Calculated properties

single layer of NbOI2-type NbOI2, in a form with no polar shift, on the polar form's lattice / r2SCAN+rVV10 (remark: not checked against measurements) / energy relative to the polar form 20.90 meV per 8-atom cell
an NbOI2-type monolayer of NbOCl2, at +4% biaxial strain, in a form with no polar shift, on the polar form's lattice / r²SCAN (remark: not checked against measurements) / energy relative to the polar form 411.19 meV per 8-atom cell
monolayer NbOBr2 in the NbOI2 structure, biaxially strained by +2%, polar distortion removed, polar-phase cell retained / HSE06 on r2SCAN+rVV10 geometries (remark: not checked against measurements) / energy relative to the polar form 225.94 meV per 8-atom cell